DFT results

According to MACE-MPA-0 (machine-learned potential), Sr2HfTiO6 (space group Fm-3m) (remark: doubtful: the cell and its end members may not have kept one structure) has a mixing energy relative to SrTiO3 and SrHfO3 in the Pm-3m structure of 5.053 meV per atom.